DFT results

r2SCAN+rVV10 run on a-SiO2 surface at a coverage of 4.1 F nm⁻², etch step (*O)SiF3 + CHF3(g) → *OCHF2 + SiF4(g) (CHF3 breaking the last Si-O back bond; once the site has reacted with 1 HF), scission of the 1.61 Å bond at the Si with starting bonds Si-F 1.56, 1.57, 1.57 Å and Si-O 1.61 Å, in-plane cell area 1.45 nm² (remark: one patch of a glass that a learned potential made; one site of one small amorphous model; the surface is metastable, as it has a lower form) finished: length of the newly formed O–C bond in the product = 1.37 Å